DFT results

With HSE06@PBE, we obtain for monoclinic Ge2BiSb3Te8 (#8) (remark: doubtful: the step to a band edge, which was taken from another method's bands, may not hold here) a calculated smallest direct gap of 0.522 eV.

Calculations on alpha-caesium lead bromide with GW (G0W0 from PBE) yield a calculated smallest direct gap of 2.419 eV.